DFT results

When F on S's site in Cu2ZnSnS4 in I-4 (in the growth that favours it most) is calculated with r2SCAN with HSE06 band edges (remark: further charges may be stable), the formation energy with Fermi level in mid gap is 1.25 eV.
We ran r2SCAN+rVV10 on the (100) surface of BaAgAuBi2 in P21/m (ending in Au over Ba) and found that its surface energy is 0.71 J/m2.
When the (12-32) surface plane of In3CrF6 in R-3 (outermost layer In, subsurface F (out of InF2), F, InF (out of InF2), 2 F and F, from the bulk band edges) is calculated with HSE06, the ionization energy is 5.23 eV.
When the (11-1) surface of CaCoN3 in C2/m (ending in N over N and CaCoN) is calculated with r2SCAN, the outer atoms move out from slab middle (N) is -0.32 Å.
We ran r2SCAN+rVV10 with HSE06 band edges on Te on Zn's site in Zn4Te3Se in P-43m (in the growth that favours it most) and found that its formation energy with Fermi level in mid gap is 1.95 eV.
We ran HSE06 on Al on Ga's site next to a vacancy of O in InGaZnO4 in P2/m (an ordered alloy) and found that its transition level above valence band (+2/0) is 2.54 eV and its transition level below conduction band (+2/0) is 0.44 eV.
When MgGeS3 in C2/m is calculated with HSE06, the calculated layer band gap is 2.89 eV.
When the (111) surface plane of CsCl-type IrGa (outermost layer half a plane of Ga, subsurface Ir) is calculated with r2SCAN, the tensile surface stress averaged over directions is 2.0 N/m.
When a phosphorus dopant on a silicon site in Ag2ZnSiTe4 in I-4 (in the growth regime where the defect forms most readily) is calculated with r2SCAN+rVV10 with HSE06 band edges, the formation energy with Fermi level in mid gap is 1.36 eV.
We ran HSE06 on a carbon dopant on an oxygen site complexed with a vacancy on the oxygen sublattice in cubic diindium trioxide (remark: C_O–v_O(+8) may not be converged; the host may rearrange around C_O–v_O(+8)) and found that its net spin moment (charge +8) is 0 μB.
We ran DD-RSH-CAM on interstitial H in SrAu2S2 in I41/amd and found that its transition level above valence band (+1/-1) is 2.00 eV and its transition level below conduction band (+1/-1) is 0.95 eV.
When the (10-10) surface of LaFeN2 in P3121 (ending in N over La, from the bulk band edges) is calculated with HSE06, the electron affinity is 1.64 eV.
We ran r2SCAN on the (001) surface plane of Mn3Pd7 in C2/m (outermost layer half a plane of Mn, subsurface Pd and Pd) and found that its tensile surface stress averaged over directions is 1.0 N/m.
We ran r2SCAN on the (110) surface plane of W6Fe6C in Fd-3m (outermost layer Fe, subsurface 2 W) and found that its work function is 4.28 eV.
When the (001) surface plane of MgCdZn2Se4 in I-42m (outermost layer half a plane of Zn, subsurface 2 Se) is calculated with r2SCAN+rVV10, the surface energy is 0.64 J/m2.
We ran r2SCAN+rVV10 on BaSr3Pd in I4mm and found that its exfoliation energy is 60.1 meV/Å², its exfoliation energy is 449 meV/atom, its layer step in vacuum level is 0.18 eV, its layer thickness between outermost nuclei is 6.07 Å and its layer strain when freed is -3.2 %.
When an excess electron self-trapped as a small polaron in magnesium germanium nitride (MgGeN2) in I-42d is calculated with r2SCAN (remark: no self-trapped carrier was found), the trapping energy is 0.00 eV.
We ran HSE06 on a magnesium dopant on a gallium site complexed with a tin dopant on a gallium site in monoclinic gallium sesquioxide and found that its binding energy (positive if they attract) (Mg_Ga(0) + Sn_Ga(+1) → Mg_Ga–Sn_Ga(+1)) is 0.18 eV and its binding energy (positive if they attract) (Mg_Ga(-1) + Sn_Ga(+1) → Mg_Ga–Sn_Ga(0)) is 0.48 eV.
We ran r2SCAN on a randomly mixed alloy of PdBi0.5Te0.5 in P6_3/mmc and found that its mixing energy is -11.8 meV/atom, its interaction parameter is -0.094 eV per shared site, its density is 10.29 g/cm³ and its volume above Vegard's law is 0.0 %.
When Fe_{i} diffusion in rutile germanium(IV) oxide in P4_2/mnm (charge state +3, unpaired electrons: 1) is calculated with r2SCAN (remark: By the program's test, r2SCAN's top is a crossing of two electronic states, and not a smooth saddle; If the spin changes on the way, to 3 unpaired electrons, the barrier in r2SCAN in the smaller cell could be as low as 1.03 eV; If the spin changes on the way, to 5 unpaired electrons, the barrier in r2SCAN could be as low as 0.42 eV; In HSE06 the form with 5 unpaired electrons is 0.19 eV lower, and its own barrier is 0.32 eV), the migration barrier (along [0 0 1]) is 1.58 eV.
When Mg vacancy in MgZn3O4 in Pmn21 (in the growth that favours it most) is calculated with r2SCAN with HSE06 band edges (remark: further charges may be stable), the formation energy with Fermi level in mid gap is 3.70 eV.
When F on O's site next to Sr on La's site in hexagonal La2O3 in P-3m1 is calculated with HSE06, the net spin moment (charge +1) is 1 μB, the net spin moment (charge 0) is 0 μB and the net spin moment (charge -2) is 0 μB.
We ran r2SCAN on the (110) surface of CuAlSeS in Cc (ending in S over Al, S and Al and, on the other side, ending in Cu over Se) and found that its mean surface energy is 0.56 J/m² and its mean tensile surface stress averaged over directions is -0.2 N/m.
We ran r2SCAN on the (001) surface plane of LaIr2Ga2 in I4/mmm (outermost layer Ga, subsurface 2 Ir and, on the other side, outermost layer La, subsurface Ga) and found that its mean surface energy is 1.34 J/m² and its mean tensile surface stress averaged over directions is 0.5 N/m.